Relaxed structures from a DFT study of interstitial O near the interface of amorphous Al2O3 on amorphous InGa3Zn2O8

They can include metastable forms and reference structures, such as a clean host or a free molecule. Learned potentials proposed many of the starting structures, and made any amorphous part.

A periodic cell (Al52Ga30In10O159Zn20, charge -2), relaxed in HSE06:
271
Lattice="11 0 0 0 11 0 0 0 25.3497" pbc="T T T"
Ga 8.383 3.924 0.233
O 7.878 9.348 0.233
O 0.291 9.885 0.273
In 2.535 3.881 0.438
Zn 7.585 0.309 0.696
Zn 3.6 0.654 0.68
O 5.609 7.181 0.704
Ga 9.599 9.057 0.932
Ga 5.547 5.229 0.967
Ga 3.456 7.329 0.995
O 3.693 5.457 1.115
O 5.789 3.163 1.205
O 8.976 5.47 1.152
O 1.522 7.702 1.179
In 0.004 6.166 1.255
O 9.004 2.836 1.595
O 2.983 2.273 1.688
Zn 10.949 2.842 1.674
O 3.307 10.064 1.72
O 0.351 0.955 1.762
Zn 1.449 9.701 1.894
O 9.018 10.528 2.127
O 6.306 0.33 2.164
O 0.782 4.441 2.337
O 9.9 7.774 2.328
Ga 6.076 2.071 2.622
O 6.009 5.493 2.79
Zn 8.317 6.349 2.791
O 3.957 7.779 2.769
O 7.285 7.956 3.074
Ga 10.302 0.351 3.193
Zn 8.758 3.591 3.324
Ga 5.645 7.269 3.364
Ga 3.878 9.795 3.439
In 7.323 9.974 3.426
Ga 2.872 1.984 3.481
O 0.412 9.808 3.609
O 7.344 2.377 3.914
O 4.695 2.487 3.878
O 0.979 6.695 3.88
Zn 4.832 4.537 3.954
Ga 10.752 8.046 3.955
O 2.918 0.297 4.103
Ga 1.309 4.762 4.084
O 10.027 1.821 4.334
O 8.7 5.18 4.324
Zn 2.834 7.094 4.342
O 5.475 9.641 4.315
O 1.806 2.91 4.601
O 3.129 5.18 4.606
O 8.691 10.617 4.888
O 3.05 8.867 5.037
Zn 1.692 10.28 5.138
Ga 8.304 1.449 5.236
O 5.219 7.123 5.185
Ga 5.47 2.36 5.617
O 5.939 4.166 5.631
O 10.029 7.947 5.61
O 0.512 4.658 5.793
Zn 10.689 2.888 6.019
Ga 4.77 8.801 5.976
O 6.644 1.039 6.066
In 7.825 4.912 6.238
O 8.745 2.783 6.547
Zn 4.823 5.773 6.482
In 2.402 3.819 6.593
Zn 10.773 6.287 6.6
In 9.03 9.43 6.635
O 0.636 10.29 6.681
O 4.049 2.429 6.782
O 4.629 10.413 6.942
O 7.01 9.004 7.058
O 9.221 5.651 7.485
O 1.277 7.102 7.497
Ga 6.415 10.75 7.492
O 0.995 2.517 7.578
O 3.502 5.138 7.674
O 6.347 5.83 7.704
Zn 1.475 0.648 7.76
O 4.288 8 7.769
Ga 0.86 8.801 7.808
O 8.576 0.08 7.989
Ga 4.453 1.929 8.505
O 10.087 8.924 8.499
In 8.129 2.175 8.551
Ga 3.92 9.781 8.589
O 6.157 1.23 8.676
Zn 2.876 6.726 8.659
In 6.223 7.718 8.755
O 3.196 0.673 8.863
O 2.128 9.416 8.937
Ga 5.662 4.753 9.159
O 7.319 3.95 9.296
Zn 9.062 5.023 9.301
O 0.202 0.643 9.425
O 5.649 9.714 9.426
Ga 0.598 2.649 9.575
O 9.806 3.11 9.557
Ga 9.588 10.772 9.632
O 4.537 3.308 9.712
O 1.791 4.058 9.883
O 7.861 7.248 9.947
O 4.992 6.267 9.979
Ga 9.574 7.852 9.95
O 10.334 6.251 10.274
Zn 1.877 10.964 10.307
Zn 6.442 0.17 10.507
O 8.325 0.956 10.455
O 2.368 7.084 10.701
O 9.778 9.424 10.997
O 1.758 1.837 11.085
Ga 3.19 3.287 11.058
In 1.016 5.476 11.216
O 3.059 9.949 11.385
In 9.07 2.612 11.661
Zn 7.705 6.325 11.733
Ga 4.282 6.505 11.713
O 10.885 3.662 11.951
O 3.331 4.92 12.037
Ga 2.25 8.467 12.001
O 5.629 0.718 12.069
O 8.167 4.511 12.146
O 5.977 7.022 12.352
Zn 3.743 0.383 12.521
O 3.86 2.411 12.614
Ga 1.011 1.602 12.794
O 10.218 1.175 12.85
Ga 9.798 9.094 12.851
O 8.466 7.817 12.97
O 0.629 8.39 13.012
O 3.474 7.593 13.077
Ga 5.915 2.052 13.265
O 0.635 5.698 13.305
O 1.928 0.153 13.481
Ga 6.696 8.244 13.541
O 7.916 2.195 13.573
Al 10.99 4.119 13.644
O 5.957 3.84 13.733
Zn 3.959 4.089 13.7
Al 7.779 4.109 13.83
O 6.636 9.993 13.853
O 1.211 2.915 14.056
Al 0.716 7.109 14.284
O 9.681 10.073 14.404
Ga 9.356 1.031 14.555
O 9.519 4.086 14.606
O 7.497 5.645 14.805
Al 3.723 7.537 14.885
O 4.156 5.725 15.041
O 5.465 1.43 15.059
O 5.743 7.616 15.105
O 3.326 9.368 15.112
Al 1.971 10.543 15.11
O 2.063 6.843 15.329
O 10.319 7.335 15.302
Al 6.45 10.932 15.268
O 3.228 3.465 15.574
Al 5.851 5.774 15.578
Al 8.768 6.534 15.726
Al 1.45 2.571 15.828
O 8.043 0.451 15.897
O 10.513 1.952 15.896
Al 2.555 5.17 15.904
Al 9.935 9.045 15.881
O 2.263 0.999 16.047
O 0.654 9.713 16.037
Al 4.773 2.737 16.139
O 8.277 8.252 16.106
O 0.841 4.323 16.174
Al 9.865 3.623 16.393
O 5.819 4.15 16.5
O 5.74 9.873 16.495
Al 6.578 8.256 16.702
Al 4.07 9.449 16.721
O 9.034 5.239 16.944
O 8.142 2.935 16.966
O 4.071 7.733 17.009
O 6.708 6.399 17.169
Al 7.35 4.481 17.348
Al 8.04 1.271 17.465
O 4.377 1.965 17.648
O 2.681 5.369 17.649
O 2.923 10.255 17.671
O 1.599 2.561 17.828
Al 1.163 9.669 17.765
Al 2.741 1.076 17.913
O 10.259 9.155 18.149
O 10.365 3.507 18.236
Al 1.216 4.39 18.21
Al 2.926 7.043 18.152
O 1.463 8.012 18.246
O 6.619 0.663 18.332
O 6.882 8.578 18.439
O 9.423 0.863 18.498
O 0.936 0.231 18.621
Al 10.995 1.85 18.562
O 0.178 5.789 18.596
Al 7.307 6.879 18.902
Al 9.529 5.106 18.951
Al 10.81 7.49 18.961
O 7.571 4.825 19.08
O 9.049 6.912 19.104
Al 5.215 1.596 19.197
Al 6.458 10.108 19.361
Al 9.54 10.296 19.353
O 3.485 0.981 19.673
O 4.813 9.402 19.679
O 3.537 6.861 19.784
O 1.931 4.29 20.036
O 6.038 2.958 20.124
O 6.04 6.486 20.095
O 8.035 10.081 20.218
O 0.536 1.917 20.286
Al 1.049 0.174 20.495
Al 6.234 4.746 20.512
O 5.812 0.515 20.623
Al 4.985 7.87 20.648
O 2.184 9.777 20.613
O 9.852 4.737 20.678
O 0.261 7.535 20.683
Al 3.853 10.519 20.672
Al 3.006 5.516 20.775
O 10.498 10.362 20.804
Al 1.39 3.081 21.217
O 4.432 4.628 21.377
Al 6.648 1.875 21.466
Al 0.122 5.855 21.509
Al 1.814 8.167 21.53
O 6.319 8.604 21.649
O 1.878 6.267 21.906
O 3.669 8.219 21.901
Al 7.691 9.578 21.884
O 8.328 2.362 21.98
O 7.266 4.897 22.035
O 2.756 2.475 22.25
Al 8.964 4.249 22.153
O 1.089 0.406 22.298
O 0.487 3.997 22.392
O 4.001 10.96 22.479
Al 10.708 10.181 22.605
Al 4.206 3.418 22.654
O 9.176 9.059 22.722
O 5.703 2.488 22.841
O 9.865 6.051 22.761
O 7.195 0.093 22.86
Al 2.563 0.847 23.044
O 0.898 8.83 23.044
O 5.084 6.397 23.431
Al 8.512 1.353 23.452
Al 6.652 5.771 23.455
Al 4.298 7.918 23.487
Al 5.464 10.808 23.511
Al 9.327 7.482 23.551
O 10.013 0.471 23.885
O 9.327 3.792 23.946
O 7.659 7.112 24.045
Al 0.096 3.956 24.068
O 5.456 9.156 24.161
O 4.1 3.485 24.419
O 2.968 8.016 24.64
O 2.158 0.562 24.7
Al 5.759 2.593 24.768
O 6.702 4.588 24.844
Al 1.138 8.382 24.783
O 5.165 0.868 24.884
O 7.584 1.91 24.861
O 0.981 5.13 25.019
O 10.35 7.697 24.988
O 0.551 2.577 25.074
Al 6.653 8.194 25.065
Al 0.445 0.739 25.232

A periodic cell (Al52Ga30In10O159Zn20, charge +2), relaxed in HSE06:
271
Lattice="11 0 0 0 11 0 0 0 25.3497" pbc="T T T"
Ga 8.365 3.901 0.213
O 7.862 9.355 0.215
O 0.274 9.89 0.272
In 2.531 3.891 0.399
Zn 7.513 0.294 0.671
Zn 3.594 0.668 0.662
O 5.607 7.184 0.683
Ga 5.545 5.231 0.937
Ga 9.581 9.075 0.911
Ga 3.441 7.322 0.978
O 3.689 5.454 1.126
O 8.944 5.461 1.129
O 5.799 3.177 1.198
In 10.968 6.178 1.2
O 1.514 7.702 1.169
O 8.982 2.829 1.597
Zn 10.929 2.877 1.641
O 0.353 0.99 1.734
O 2.977 2.294 1.661
O 3.278 10.115 1.742
Zn 1.438 9.673 1.877
O 8.978 10.526 2.134
O 6.275 0.341 2.179
O 0.74 4.484 2.319
O 9.87 7.779 2.307
Ga 6.034 2.08 2.608
Zn 8.304 6.39 2.744
O 3.939 7.808 2.748
O 5.991 5.5 2.776
Ga 10.288 0.377 3.107
O 7.253 7.978 3.101
Zn 8.664 3.64 3.263
Ga 5.618 7.273 3.312
Ga 2.808 1.999 3.435
Ga 3.851 9.878 3.446
In 7.286 9.988 3.432
O 0.363 9.828 3.583
O 4.637 2.534 3.849
Zn 4.75 4.558 3.86
O 0.947 6.736 3.903
Ga 10.696 8.073 3.939
O 7.251 2.424 3.961
Ga 1.243 4.833 4.049
O 2.866 0.35 4.144
O 9.976 1.799 4.284
O 8.709 5.209 4.291
Zn 2.806 7.132 4.274
O 5.423 9.756 4.375
O 1.731 2.947 4.545
O 3.094 5.196 4.657
O 2.964 8.903 5.019
O 8.568 10.649 4.961
O 5.154 7.203 5.146
Zn 1.593 10.306 5.094
Ga 8.286 1.491 5.221
Ga 5.474 2.438 5.542
O 5.907 4.246 5.612
O 10.007 8.003 5.618
Zn 10.694 2.897 5.796
O 0.498 4.693 5.792
Ga 4.638 8.845 5.93
O 6.639 1.176 6.178
In 7.823 4.919 6.168
In 2.428 3.834 6.449
Zn 4.853 5.813 6.382
O 8.746 2.845 6.508
Zn 10.671 6.303 6.536
O 4.025 2.42 6.713
In 9.049 9.527 6.668
O 0.572 10.29 6.69
O 4.545 10.409 6.989
O 7.047 9.124 7.226
O 0.92 2.484 7.411
Ga 6.313 10.8 7.402
O 9.12 5.726 7.494
O 1.206 7.052 7.487
Zn 1.471 0.634 7.693
O 3.615 5.046 7.694
O 6.263 5.964 7.729
O 4.214 8.012 7.756
Ga 0.804 8.767 7.767
O 8.728 0.221 8.075
Ga 4.383 1.866 8.416
Zn 2.849 6.704 8.402
In 7.967 2.205 8.476
O 10.058 8.863 8.466
Ga 3.833 9.741 8.635
O 6.058 1.132 8.734
O 3.08 0.672 8.837
In 6.167 7.799 8.755
O 2.032 9.386 8.939
Ga 5.351 4.775 8.964
Ga 0.255 2.721 9.144
O 7.015 3.929 9.127
Zn 8.595 5.143 9.233
O 0.182 0.849 9.617
O 4.351 3.236 9.642
O 9.565 3.223 9.56
O 5.439 9.653 9.628
Ga 9.531 10.93 9.753
O 1.467 3.906 9.87
Ga 9.447 7.931 9.902
O 4.776 6.208 10.038
O 7.742 7.289 10.023
Zn 1.829 10.959 10.291
O 9.959 6.265 10.516
Zn 6.237 0.225 10.573
O 8.175 0.982 10.579
Ga 2.925 3.187 10.787
O 2.019 6.812 10.796
O 9.803 9.482 10.98
In 0.576 5.266 11.268
O 2.899 9.767 11.344
O 2.327 1.61 11.486
Ga 3.678 6.177 11.473
In 9.106 2.534 11.705
Zn 8.332 6.332 11.873
Ga 2.101 8.32 11.997
O 5.898 8.331 12.01
O 5.292 0.953 12.122
O 3.284 4.473 12.079
O 6.019 7.146 12.13
O 10.912 3.449 12.166
O 8.207 4.462 12.187
Zn 3.61 0.142 12.505
O 10.251 0.889 12.842
Ga 1.006 1.461 12.83
Ga 9.931 9.273 12.848
O 3.494 7.395 12.892
O 8.549 7.943 13.011
O 0.587 8.338 13.094
O 0.471 5.651 13.35
Ga 6.195 1.758 13.472
O 1.946 10.996 13.537
O 8.036 2.07 13.643
O 6.004 3.61 13.66
Zn 4.153 4.095 13.746
Al 7.823 4.048 13.86
Al 0.127 4.023 13.95
O 6.728 10.275 14
O 1.35 2.727 14.05
Ga 7.3 8.592 14.214
Al 0.622 7.043 14.375
O 9.644 9.991 14.527
Ga 9.418 0.927 14.653
O 9.492 3.95 14.663
Al 3.779 7.483 14.687
O 7.518 5.624 14.757
O 4.244 5.715 14.963
O 5.802 7.629 15.011
O 3.398 9.242 15.087
O 5.532 1.43 15.222
O 2.125 6.808 15.218
Al 2.059 10.466 15.178
O 3.324 3.454 15.506
O 10.28 7.288 15.488
Al 5.909 5.794 15.591
Al 6.497 10.985 15.572
Al 1.522 2.51 15.825
O 0.868 4.306 15.812
Al 2.561 5.139 15.833
O 10.567 1.891 15.913
Al 8.7 6.477 15.862
O 8.13 8.273 15.981
O 0.724 9.655 16.039
O 8.136 0.4 16.064
O 2.363 0.963 16.05
Al 9.997 9.026 16.052
Al 4.802 2.752 16.225
Al 9.802 3.51 16.431
O 5.855 4.17 16.49
O 5.736 9.794 16.571
Al 4.084 9.331 16.732
Al 6.433 8.161 16.865
O 8.121 2.862 17.05
O 9.028 5.137 16.97
O 6.823 6.374 17.136
O 4.273 7.641 17.108
Al 7.352 4.411 17.42
Al 8.055 1.225 17.622
O 2.676 5.319 17.576
O 2.947 10.198 17.61
O 4.391 1.983 17.71
O 1.648 2.588 17.76
Al 1.225 9.632 17.77
Al 2.781 1.034 17.924
O 10.253 9.129 18.045
O 10.423 3.468 18.2
Al 2.989 6.972 18.157
O 1.513 7.957 18.199
O 6.601 0.581 18.361
Al 1.322 4.343 18.354
O 9.488 0.847 18.55
Al 0.043 1.816 18.546
O 6.936 8.498 18.522
O 0.997 0.219 18.571
O 0.237 5.721 18.559
Al 9.585 5.053 18.946
Al 10.882 7.413 18.941
Al 7.372 6.814 19.004
O 9.121 6.869 19.035
O 7.592 4.818 19.117
Al 5.224 1.531 19.244
Al 9.581 10.261 19.349
Al 6.457 10.002 19.51
O 4.764 9.348 19.608
O 3.48 0.913 19.672
O 3.555 6.782 19.786
O 6.073 2.893 20.139
O 1.995 4.253 20.071
O 6.047 6.433 20.12
O 0.605 1.902 20.244
O 8.098 10.13 20.223
Al 1.103 0.153 20.474
Al 6.221 4.684 20.559
Al 4.985 7.836 20.611
O 2.188 9.726 20.576
O 5.798 0.447 20.651
O 9.885 4.712 20.667
O 0.299 7.478 20.655
Al 3.859 10.445 20.684
Al 3.044 5.493 20.848
O 10.572 10.298 20.76
Al 1.417 3.035 21.25
O 4.463 4.579 21.398
O 6.368 8.701 21.438
Al 6.682 1.798 21.496
Al 0.148 5.819 21.543
Al 1.822 8.148 21.532
O 1.901 6.257 21.939
O 3.695 8.218 21.87
Al 7.739 9.614 21.886
O 8.356 2.353 21.96
O 7.281 4.872 22.037
Al 8.967 4.214 22.136
O 1.107 0.402 22.264
O 2.779 2.444 22.261
O 0.512 3.99 22.382
O 3.998 10.926 22.481
Al 10.734 10.178 22.586
Al 4.23 3.368 22.667
O 9.203 9.059 22.708
O 7.216 0.125 22.838
O 5.717 2.435 22.848
O 9.874 6.026 22.763
Al 2.572 0.817 23.044
O 0.912 8.823 23.029
Al 6.66 5.765 23.44
O 5.102 6.416 23.375
Al 8.561 1.399 23.464
Al 9.337 7.473 23.533
Al 4.291 7.92 23.475
Al 5.474 10.822 23.497
O 10.044 0.481 23.863
O 9.332 3.742 23.929
O 7.661 7.12 24.004
Al 0.096 3.958 24.057
O 5.495 9.144 24.077
O 4.12 3.475 24.422
O 2.972 8.03 24.633
O 2.155 0.54 24.692
Al 5.772 2.583 24.769
O 6.696 4.587 24.824
Al 1.135 8.389 24.773
O 5.192 0.847 24.902
O 7.592 1.918 24.863
O 0.979 5.144 24.992
O 10.346 7.701 24.974
Al 6.655 8.19 25.034
O 0.573 2.589 25.061
Al 0.449 0.747 25.216

A periodic cell (Al52Ga30In10O159Zn20, charge -1, net moment 1 μB), relaxed in HSE06:
271
Lattice="11 0 0 0 11 0 0 0 25.3497" pbc="T T T"
Ga 8.379 3.919 0.223
O 7.875 9.365 0.231
O 0.296 9.9 0.272
In 2.542 3.897 0.414
Zn 7.558 0.324 0.682
Zn 3.608 0.663 0.678
O 5.616 7.187 0.694
Ga 9.6 9.081 0.92
Ga 5.551 5.24 0.969
Ga 3.458 7.337 1
O 3.696 5.466 1.115
O 8.959 5.477 1.132
O 5.796 3.183 1.203
In 10.983 6.186 1.217
O 1.522 7.71 1.177
O 9.006 2.841 1.595
O 2.983 2.292 1.669
Zn 10.951 2.873 1.651
O 3.312 10.076 1.723
O 0.357 0.986 1.751
Zn 1.457 9.696 1.887
O 9.012 10.545 2.127
O 6.295 0.357 2.162
O 0.757 4.484 2.317
O 9.884 7.786 2.306
Ga 6.055 2.095 2.626
O 5.995 5.506 2.8
Zn 8.301 6.356 2.768
O 3.954 7.789 2.775
O 7.275 7.962 3.092
Ga 10.302 0.383 3.162
Zn 8.743 3.589 3.318
Ga 5.634 7.279 3.383
Ga 3.881 9.82 3.445
In 7.311 9.985 3.399
Ga 2.844 2.009 3.458
O 0.394 9.829 3.586
O 7.303 2.409 3.938
O 4.665 2.525 3.867
O 0.96 6.74 3.914
Ga 10.717 8.079 3.936
Zn 4.794 4.569 3.951
O 2.915 0.328 4.092
Ga 1.269 4.805 4.056
O 9.98 1.819 4.327
O 8.681 5.186 4.309
O 5.475 9.678 4.325
Zn 2.821 7.131 4.359
O 1.759 2.936 4.562
O 3.09 5.202 4.616
O 8.611 10.63 4.917
O 3.061 8.901 5.046
Zn 1.686 10.291 5.097
Ga 8.254 1.459 5.248
O 5.195 7.149 5.203
Ga 5.426 2.393 5.605
O 9.948 7.97 5.575
O 5.881 4.204 5.656
O 0.453 4.671 5.755
Zn 10.662 2.889 5.956
Ga 4.801 8.849 5.993
O 6.596 1.098 6.117
In 7.777 4.926 6.198
In 2.365 3.875 6.531
Zn 4.761 5.821 6.511
Zn 10.696 6.301 6.52
O 8.724 2.787 6.56
In 8.888 9.401 6.608
O 0.586 10.318 6.606
O 3.976 2.455 6.742
O 6.863 9.012 7.032
O 4.576 10.463 6.966
O 0.972 2.546 7.535
O 9.154 5.69 7.454
O 1.158 7.129 7.463
Ga 6.361 10.798 7.54
Zn 1.456 0.662 7.667
O 3.393 5.211 7.665
O 6.304 5.895 7.714
Ga 0.752 8.836 7.723
O 4.225 8.037 7.81
O 8.393 0.053 8.017
Ga 4.372 1.947 8.455
In 8.067 2.191 8.549
O 9.983 8.941 8.455
Zn 2.733 6.787 8.639
Ga 3.85 9.815 8.591
O 6.077 1.294 8.723
In 6.145 7.784 8.784
O 3.104 0.713 8.869
O 2.043 9.41 8.862
Ga 5.684 4.829 9.144
O 0.048 0.612 9.193
Zn 8.999 5.016 9.236
O 7.3 3.98 9.299
Ga 0.514 2.593 9.446
O 5.577 9.797 9.461
O 9.758 3.119 9.569
O 4.519 3.406 9.58
Ga 9.479 10.771 9.614
O 1.668 4.039 9.902
Ga 9.492 7.909 9.928
O 5 6.312 10.037
O 7.762 7.403 10.006
Zn 1.708 10.829 10.225
O 10.098 6.253 10.336
Zn 6.33 0.28 10.539
O 8.261 0.973 10.5
O 2.108 6.998 10.637
Ga 3.194 3.572 10.838
O 1.288 1.577 10.966
O 9.82 9.455 10.995
In 0.777 5.468 11.208
O 2.982 9.854 11.286
In 9.127 2.591 11.686
Zn 7.86 6.334 11.748
Ga 4.525 6.487 11.82
Ga 2.235 8.341 11.924
O 3.024 2.198 12.037
O 10.866 3.696 12.025
O 5.451 0.936 12.093
O 3.624 4.876 12.067
O 8.163 4.473 12.177
Zn 3.666 0.269 12.411
O 6.149 6.997 12.464
Ga 1.072 1.583 12.824
O 10.253 1.159 12.921
Ga 9.886 9.126 12.866
O 3.55 7.58 13.008
O 8.571 7.834 13.014
O 0.669 8.368 13.027
O 0.684 5.687 13.337
Ga 6.186 1.872 13.437
O 1.98 0.109 13.491
Ga 6.829 8.274 13.617
O 8.015 2.167 13.662
O 5.956 3.677 13.713
Al 0.032 4.117 13.726
Zn 4.069 4.128 13.751
Al 7.8 4.102 13.859
O 6.668 10.054 13.853
O 1.218 2.881 14.098
Al 0.743 7.106 14.312
O 9.734 10.041 14.462
Ga 9.454 0.975 14.63
O 9.536 4.098 14.653
O 7.497 5.62 14.829
Al 3.78 7.547 14.849
O 4.223 5.739 15.028
O 5.798 7.641 15.13
O 3.41 9.351 15.114
Al 2.045 10.52 15.127
O 5.537 1.375 15.15
O 2.132 6.846 15.301
O 10.37 7.303 15.364
Al 6.518 10.875 15.363
O 3.307 3.458 15.505
Al 5.883 5.815 15.651
Al 8.807 6.503 15.733
Al 1.463 2.553 15.856
Al 2.594 5.17 15.894
O 8.106 0.414 15.953
O 2.311 0.997 16.044
O 10.551 1.944 15.956
Al 9.99 9.015 15.963
O 0.729 9.683 16.035
O 8.3 8.221 16.102
Al 4.821 2.731 16.166
O 0.9 4.326 16.152
Al 9.862 3.606 16.429
O 5.849 4.155 16.508
O 5.791 9.832 16.554
Al 4.119 9.409 16.749
Al 6.628 8.231 16.764
O 8.152 2.918 16.991
O 9.043 5.223 16.969
O 4.12 7.699 17.031
O 6.728 6.393 17.212
Al 7.369 4.468 17.386
Al 8.062 1.259 17.51
O 2.727 5.354 17.637
O 4.398 1.978 17.667
O 2.965 10.247 17.656
O 1.636 2.562 17.818
Al 1.22 9.661 17.763
Al 2.773 1.066 17.92
O 10.274 9.147 18.093
O 10.399 3.502 18.238
Al 1.259 4.387 18.218
Al 2.96 7.025 18.165
O 1.496 8.003 18.247
O 6.633 0.649 18.348
O 9.458 0.858 18.513
O 6.941 8.561 18.488
O 0.975 0.225 18.602
Al 0.026 1.841 18.555
O 0.211 5.78 18.576
Al 9.566 5.101 18.963
Al 7.346 6.861 18.957
Al 10.849 7.473 18.96
O 7.598 4.822 19.108
O 9.091 6.905 19.114
Al 5.233 1.583 19.215
Al 9.568 10.282 19.344
Al 6.479 10.091 19.403
O 3.504 0.966 19.674
O 4.821 9.389 19.657
O 3.559 6.848 19.795
O 1.956 4.29 20.034
O 6.062 2.941 20.133
O 6.058 6.474 20.12
O 8.073 10.112 20.226
O 0.569 1.91 20.271
Al 1.082 0.168 20.486
Al 6.24 4.729 20.534
O 5.821 0.496 20.634
Al 5.004 7.867 20.649
O 2.206 9.768 20.601
O 9.883 4.732 20.682
O 0.294 7.519 20.679
Al 3.876 10.501 20.678
Al 3.028 5.511 20.792
O 10.541 10.332 20.781
Al 1.41 3.076 21.213
O 4.452 4.614 21.377
Al 6.671 1.853 21.479
Al 0.151 5.846 21.528
Al 1.837 8.166 21.532
O 6.349 8.639 21.603
O 1.907 6.269 21.921
O 3.692 8.235 21.898
Al 7.719 9.602 21.888
O 8.349 2.367 21.972
O 7.282 4.894 22.041
Al 8.973 4.243 22.148
O 2.773 2.468 22.242
O 1.104 0.405 22.285
O 0.518 4.003 22.386
O 4.014 10.961 22.482
Al 10.73 10.183 22.595
Al 4.221 3.404 22.651
O 9.198 9.069 22.719
O 5.717 2.478 22.842
O 9.884 6.049 22.766
O 7.213 0.117 22.857
Al 2.575 0.845 23.041
O 0.917 8.834 23.039
O 5.099 6.412 23.406
Al 8.541 1.381 23.456
Al 6.662 5.778 23.453
Al 9.339 7.486 23.542
Al 4.305 7.927 23.49
Al 5.478 10.822 23.511
O 10.034 0.484 23.876
O 9.339 3.779 23.937
O 7.67 7.124 24.033
Al 0.106 3.966 24.058
O 5.475 9.163 24.142
O 4.112 3.489 24.411
O 2.978 8.028 24.644
O 2.168 0.564 24.695
Al 5.769 2.606 24.767
O 6.703 4.593 24.836
Al 1.149 8.395 24.78
O 5.186 0.874 24.893
O 7.597 1.931 24.859
O 0.986 5.147 25.002
O 10.357 7.713 24.979
O 0.57 2.591 25.063
Al 6.662 8.201 25.057
Al 0.457 0.752 25.225
